Simulation summary

Crystal; Symmetry; System; Theory; Result
τ-MnAl; P4/mmm; Bi substituting for Mn, 1 in 16; r2SCAN; "lattice constant a 2.738 angstrom; unit cell dimension c 3.784 angstrom; average distance from the dopant site to its 12 nearest neighbors 2.840 angstrom; relative change in mean atomic volume 5.829 %"
Y4IrTe3; No. 65; La_Y defect (next to 2 Ir and 4 Te), 1 in 16; r2SCAN; "lattice constant a 8.849 angstrom; unit-cell edge length b 12.39 angstrom; unit cell dimension c 4.219 angstrom; average distance from the dopant site to its 6 nearest neighbors 3.125 angstrom; relative change in mean atomic volume 0.789 %"
Ca2Au4AgAl3; No. 21; Hg_Al defect (5-fold site), 1 in 9; r2SCAN; "lattice constant a 6.199 angstrom; unit-cell edge length b 6.117 angstrom; unit cell dimension c 11.02 angstrom; average distance from the dopant site to its 5 nearest neighbors 2.845 angstrom; relative change in mean atomic volume 1.354 %"
Cs3GaF6; No. 148; -; HSE06; "lattice constant a 6.782 angstrom; unit cell dimension c 15.97 angstrom"
MgCN2; No. 166; Ga_Mg defect, 25% Ga; r2SCAN; "lattice constant a 3.255 angstrom; unit cell dimension c 14.21 angstrom; average distance from the dopant site to its 6 nearest neighbors 2.204 angstrom; relative change in mean atomic volume 0.009 %"
LaB2C; No. 166; Sc_La defect (3-fold site), 1 in 6; r2SCAN; "lattice constant a 6.666 angstrom; unit cell dimension c 11.68 angstrom; average distance from the dopant site to its 3 nearest neighbors 2.343 angstrom; relative change in mean atomic volume -3.704 %"
ferroelectric LiTaO3; -; Al_Li defect, 1 in 8; r2SCAN; "lattice constant a 5.126 angstrom; unit cell dimension c 13.90 angstrom; average distance from the dopant site to its 6 nearest neighbors 1.942 angstrom; relative change in mean atomic volume 0.293 %"
Zr3Ta3Al2C4; No. 156; Zn_Al defect (next to 6 Al, 3 Ta and 3 Zr), 1 in 6; r2SCAN; "lattice constant a 3.218 angstrom; unit cell dimension c 19.30 angstrom; average distance from the dopant site to its 12 nearest neighbors 3.081 angstrom; relative change in mean atomic volume 0.065 %"
RhPd3As8; R-3; -; r2SCAN; "lattice constant a 8.474 angstrom; unit cell dimension c 10.45 angstrom; mass per unit volume 7.829 g cm⁻³; average nearest-neighbor distance ⟨dNN⟩ 2.443 angstrom; min. internuclear distance 2.417 angstrom"
TlCu2TaS4; Pm; -; r2SCAN; "lattice constant a 5.520 angstrom; unit-cell edge length b 7.416 angstrom; unit cell dimension c 9.597 angstrom"
Mg9InSn2; No. 123; -; r2SCAN; "lattice constant a 4.448 angstrom; unit cell dimension c 13.44 angstrom"
ordered Cd0.625Zn0.375S; No. 156; -; r2SCAN; "lattice constant a 4.011 angstrom; unit cell dimension c 26.59 angstrom"